crystal & space group & system & experiment & theory & remark & computed energy gap [eV] \\
\hline
tetragonal IrFeO4 & I4_1md, no. 109 & - & - & r²SCAN+rVV10 & - & 0.00 \\
Ba2HfO4 & I4/mmm & start: r²SCAN & - & GW (G0W0 from r²SCAN) & - & 5.33 \\
rock-salt HfN & Fm-3m & - & band gap 0 eV (a metal, no gap) & LDA & - & 0.00 \\
YZn3P3 & Cmcm & - & - & r2SCAN & - & 0.47 \\
orthorhombic V8KO14 & Pmc2_1, no. 26 & - & - & r2SCAN & - & 0.00 \\
zinc-blende gallium bismuthide & - & - & - & HSE06 & - & 0.00 \\
monoclinic OsSn7Ag16Se16S8 & Pm, no. 6 & - & - & HSE06 & - & 0.50 \\
monoclinic Ta2CuTe4 & P2_1/m, no. 11 & - & - & r²SCAN+rVV10 & - & 0.00 \\
Ca6Mg2O & Fm-3m & - & - & r²SCAN+rVV10 & - & 0.00 \\
orthorhombic Be3Nb2Si & Fmmm, no. 69 & - & - & LAK & - & 0.00 \\
tetragonal Ta5Se2 & I4/mmm, no. 139 & - & - & r²SCAN+rVV10 & - & 0.00 \\
Bi2GeSe4 & R-3m & - & - & HSE06 & - & 0.90 \\
tetragonal PaPrO4 & I4_1/amd, no. 141 & - & - & HSE06 & 4f levels left out & 4.38 \\
defect chalcopyrite cadmium thiogallate & I-4, no. 82 & - & band gap 3.44 eV (298 K, direct; nature of gap disputed, absorption) & HSE06 & - & 3.26 \\
triclinic Zn24CuCa7O32 & P1, no. 1 & - & - & B3LYP & - & 2.97 \\
rhombohedral Nb2Y2C3 & R-3m, no. 166 & - & - & r2SCAN & - & 0.00 \\
monoclinic AlRb3O3 & C2/m, no. 12 & - & - & an optimally tuned hybrid with spin-orbit coupling & - & 5.76 \\
SrUO3 & Pnma & - & - & r2SCAN & - & 0.49 \\
triclinic Nb7RuBa8O28 & P1, no. 1 & - & - & r2SCAN & - & 1.13 \\
monoclinic ThK4O4 & C2/m, no. 12 & - & - & HSE06 & - & 2.67 \\
tetragonal ordered InAs0.5P0.5 & P-4m2, no. 115 & - & - & HSE06 & - & 0.82 \\
monoclinic ordered Ga0.75Al0.25N & Pm, no. 6 & - & Ga0.75Al0.25N (alloy): optical gap 4.2 eV (film, nanostructure, 10 K, approximate absorption edge, waveguide layer in GaN quantum dot heterostructure, photoluminescence excitation) & an optimally tuned hybrid with spin-orbit coupling & - & 4.24 \\
cubic ordered HgSe0.875S0.125 & F-43m, no. 216 & - & - & r2SCAN & - & 0.00 \\
tetragonal Zr2Sr3O7 & I4/mmm, no. 139 & - & - & HSE06 & - & 4.78 \\